Calculated properties

DFT (r2SCAN) predicts that orthorhombic Cu2MgSe4Si (Pmn2_1) (uniaxial strain ε = +2.4% along [010]) (remark: doubtful) has a mean electronic relative permittivity of 7.051 and a long-wavelength refractive index (mean over directions) of 2.655.
DFT (r2SCAN) gives monoclinic ordered Mg0.5Cd0.5Te0.25S0.75 (Cm) a mean electronic relative permittivity of 5.017 and a long-wavelength refractive index (mean over directions) of 2.240.
DFT (PBEsol) gives rhombohedral O3SbY (R3m) a mean electronic relative permittivity of 4.039, a long-wavelength refractive index (mean over directions) of 2.010 and a birefringence (extraordinary less ordinary index) of -0.076.
DFT (PBEsol) gives monoclinic ClFLuO6S2Sc (Pm) a mean electronic relative permittivity of 3.200 and a long-wavelength refractive index (mean over directions) of 1.789.